DFT results

At the r2SCAN + Landauer transport level, C at the Σ5 (310)[001] symmetric tilt grain boundary in fcc Cu (solute in interstitial positions, 4.95 per nm² of boundary area) (remark: this method missed its lab check on pure metals' clean boundaries) shows an excess specific resistance relative to the clean boundary of 0.558 fΩ m², a specific resistance of 0.711 fΩ m², an electron reflection coefficient R (mean) of 44.9 % and a ballistic Landauer conductance per unit area of 0.6306 ×10¹⁵ S/m².
At the PBEsol + Landauer transport level, Ti at the Σ13 (431)[-111] symmetric tilt grain boundary in bcc Mo (substituting for Mo, 0.99 solute atoms per nm²) (remark: the same calculation in r2SCAN missed its lab check on pure metals' clean boundaries; the solute hardly binds there; the solute's site lies off the boundary plane; may not be converged) shows an excess specific resistance relative to the clean boundary of 0.015 fΩ m², a specific resistance of 0.786 fΩ m², an electron reflection coefficient R (mean) of 49.1 % and a ballistic Landauer conductance per unit area of 0.6246 ×10¹⁵ S/m².
At the PBEsol + Landauer transport level, interstitial H at the Σ7 (321)[-111] symmetric tilt grain boundary in CsCl-type NiAl (boundary loaded with 1.09 solute atoms per nm²) (remark: the same calculation in r2SCAN missed its lab check on pure metals' clean boundaries; may not be converged) shows an excess specific resistance relative to the clean boundary of -0.015 fΩ m², a specific resistance of 0.695 fΩ m², an electron reflection coefficient R (mean) of 42.1 % and a ballistic Landauer conductance per unit area of 0.6064 ×10¹⁵ S/m².
According to r2SCAN + Landauer transport, interstitial B at the Σ5(310)[001] STGB in CsCl-type RuAl (boundary loaded with 1.18 solute atoms per nm²) (remark: this method missed its lab check on pure metals' clean boundaries; may not be converged) has an excess specific resistance relative to the clean boundary of -0.32 fΩ m², a specific resistance of 2.07 fΩ m², an electron reflection coefficient R (mean) of 73.0 % and a ballistic Landauer conductance per unit area of 0.3528 ×10¹⁵ S/m².